Calculated properties

Formula & Space group & System & Method & Least plasma energy over polarisations [eV] & Reflectance at 800 nm [%] & Plasmonic quality −ε1/ε2 at 800 nm & Lightness L* & Redness a* & Yellowness b* \\
\hline
NiSc & Pm-3m, no. 221 & wavelength: 800, thickness: 10 & GGA-PBE & 6.30 & 59 & 0.72 & 68 & -1 & -5 \\